| compound | space group | system | experiment | method | remark | net magnetic moment μ [μB per atom] |
|---|---|---|---|---|---|---|
| CuMnSb | I-4m2 | +1% uniaxial strain along [110] | - | PBEsol | - | 0.00 |
| YRu3GaBi | P-6m2 | - | - | PBE | doubtful | 0.00 |
| TiCo2Hg | Fm-3m | on the lattice of TiCo2Sn | - | PBE | - | 0.00 |
| Sr2HgCrS4 | P4/mmm | +4.5% shear strain between [001] and [100] | - | PBEsol | - | 0.00 |
| TiCo2Bi | Fm-3m | - | - | PBEsol | - | 0.43 |
| MnFeNi6 | P4/mmm | - | - | LDA | - | 1.16 |
| Ru5Pt3Ag2 | Cmmm | +3% uniaxial strain along [100] | - | PBE | - | 0.14 |
| Ba4MnCoO6 | Cc | - | - | r2SCAN | - | 0.17 |
| ordered Hf0.5Ti0.5VO4 | Imm2 | +1.6% biaxial strain in the (001) plane, other dimensions held | - | PBE | - | 0.17 |
| In4Cr3FeO8 | R-3m | - | - | r2SCAN | - | 0.25 |
| CoNi2Cu2 | R3m | - | - | AM05 | - | 0.44 |
| Ti2Zn3Sb4 | P-43m | at 1 GPa | - | PBE | - | 0.22 |
| fcc Co | - | - | saturation moment per atom 1.7 μB (fcc, bulk phase value) | PBE | - | 1.66 |
| body-centered cubic Ni | - | - | Ni (bcc, Im-3m): saturation moment per atom 0.52 μB (film under 3.5 nm thick on GaAs(001)) | PBEsol | - | 0.55 |
| WMoFeB2 | Cmmm | - | - | revPBE | - | 0.37 |
| VSn3S8 | - | free-standing 2D crystal, +3% biaxial strain in its plane | - | rSCAN | doubtful: the cells may be in different spin or electronic states, so their differences needn't come from the stated change | 0.09 |